Computed values

Calculations on a neutral Nb vacancy in NbMo5Pt2 (P-4m2) (32-atom cell) with OFR2 yield a N(E) within ~0.4 eV of EF of 1.014 states/eV per atom.

Calculations on S substituting for F in HfTiF6 (Fm-3m) (1 in 24) with r²SCAN yield a N(E) within ~0.4 eV of EF of 0.270 states/eV per atom, a spin polarisation of the electronic states near the Fermi level of 100 %, a total spin moment per cell of 7 μ_B and a max. atomic spin moment ms of 1.392 μ_B.

With r²SCAN+rVV10, we obtain for Cd substituting for Cu (CdCu) in MnCo2CuN (P2/m, #10) (1 of 6 replaced) a N(E) within ~0.4 eV of EF of 0.542 states/eV per atom, a spin polarisation of the electronic states near the Fermi level of -52.61 %, a total spin moment per cell of 39.01 μ_B and a max. atomic spin moment ms of 3.251 μ_B.

Calculations on Fe substituting for vanadium (Fe_V) in L12 VRh3 (Fe doping level: 12.5%) with r²SCAN+rVV10 yield a N(E) within ~0.4 eV of EF of 0.704 states/eV per atom, a spin polarisation of the electronic states near the Fermi level of 4.38 %, a total spin moment per cell of 4.83 μ_B and a max. atomic spin moment ms of 3.452 μ_B.

Calculations on Pt substituting for Zr (PtZr) (3-fold site) in hexagonal zirconium monoxide (Pt doping level: 16.7%) with PBEsol yield a N(E) within ~0.4 eV of EF of 0.447 states/eV per atom.

Calculations on the neutral Pt vacancy (VPt) (next to 10 Cu and 2 Pt) in Pt3Cu7 (P-1, #2) (30-atom host supercell) with MVS yield a N(E) within ~0.4 eV of EF of 0.365 states/eV per atom.

Calculations on Y substituting for Ti (YTi) in L10 titanium aluminide (1 of 16 replaced) with PBEsol yield a N(E) within ~0.4 eV of EF of 0.902 states/eV per atom.

With rVV10, we obtain for a neutral native Au interstitial (Au_i) in AuSe6Br2 (P-1, #2) (27-atom host supercell) (remark: doubtful: the average over energy may be far from the value at the Fermi level itself, and can even change the other way) a N(E) within ~0.4 eV of EF of 0.301 states/eV per atom.